[r²SCAN] cubic PaBe₁₃ intermetallic (No. 226): imaginary part of the interband dielectric function at 3 eV = 19, imaginary part of the interband dielectric function at 5 eV = 11
[r²SCAN] orthorhombic calcium nickel antimonide CaNiSb (No. 62): imaginary part of the interband dielectric function at 0.5 eV = 35, imaginary part of the interband dielectric function at 0.75 eV = 17, imaginary part of the interband dielectric function at 1 eV = 9.5, imaginary part of the interband dielectric function at 1.25 eV = 6.3, imaginary part of the interband dielectric function at 1.5 eV = 6.6, imaginary part of the interband dielectric function at 2 eV = 9.0
[r²SCAN] Ag2In5 (I4/mmm): imaginary part of the interband dielectric function at 3 eV = 4.1, imaginary part of the interband dielectric function at 5 eV = 1.5
[r²SCAN] monoclinic Ag₄In₅Ga intermetallic (No. 12): imaginary part of the interband dielectric function at 3 eV = 6.7, imaginary part of the interband dielectric function at 5 eV = 2.2
[r²SCAN] orthorhombic MgAg₃Zn₂ intermetallic (No. 65): imaginary part of the interband dielectric function at 3 eV = 11, imaginary part of the interband dielectric function at 5 eV = 2.6
[r²SCAN+rVV10] monoclinic barium platinum bismuth antimonide BaPt₂BiSb (No. 11): imaginary part of the interband dielectric function at 3 eV = 9.9, imaginary part of the interband dielectric function at 5 eV = 8.6
[r²SCAN] hexagonal Nb₃Se₃S (No. 176): imaginary part of the interband dielectric function at 3 eV = 8.5, imaginary part of the interband dielectric function at 5 eV = 9.9
[r²SCAN] tetragonal rubidium barium bismuth oxide Rb₂BaBi₂O₇ (No. 139): imaginary part of the interband dielectric function at 3 eV = 1.6, imaginary part of the interband dielectric function at 5 eV = 2.1